First-principles data

Ni9AuSn2 intermetallic (space group P4/mmm, no. 123), in the Ni9InSn2 lattice
functional: r2SCAN
density of states within about 0.4 eV of the Fermi level: 0.938 states/eV per atom
spin polarisation near the Fermi level: -45.67 %
largest spin moment on one atom: 0.649 μB